First-principles data

Within r2SCAN + spin-orbit coupling, holes in AlBa2H7 (C2/c) is found to have a Seebeck coefficient at 600 K (doping 1e+18 per cm³) of 733 μV/K, a Seebeck coefficient at 600 K (doping 1e+19 per cm³) of 535 μV/K, a Seebeck coefficient at 600 K (doping 1e+20 per cm³) of 337 μV/K and a Seebeck coefficient at 600 K (doping 1e+21 per cm³) of 145 μV/K.

Holes in SrCl2·2H2O (C2/c) was studied in r2SCAN + spin-orbit coupling, where its Seebeck coefficient at 600 K (doping 1e+18 per cm³) equals 734 μV/K, its Seebeck coefficient at 600 K (doping 1e+19 per cm³) equals 536 μV/K, its Seebeck coefficient at 600 K (doping 1e+20 per cm³) equals 338 μV/K and its Seebeck coefficient at 600 K (doping 1e+21 per cm³) equals 149 μV/K.

Within HSE06 + spin-orbit coupling, holes in HfGeTe4 (Cmc21) is found to have a Seebeck coefficient at 600 K (doping 1e+18 per cm³) of 467 μV/K, a Seebeck coefficient at 600 K (doping 1e+19 per cm³) of 282 μV/K, a Seebeck coefficient at 600 K (doping 1e+20 per cm³) of 131 μV/K and a Seebeck coefficient at 600 K (doping 1e+21 per cm³) of 55 μV/K.

Holes in Rb2CO3 (P21/c) was studied in r2SCAN + spin-orbit coupling (remark: The holes are so heavy that they may hop rather than move in bands, which the calculation assumes), where its Seebeck coefficient at 600 K (doping 1e+18 per cm³) equals 815 μV/K, its Seebeck coefficient at 600 K (doping 1e+19 per cm³) equals 617 μV/K, its Seebeck coefficient at 600 K (doping 1e+20 per cm³) equals 418 μV/K and its Seebeck coefficient at 600 K (doping 1e+21 per cm³) equals 217 μV/K.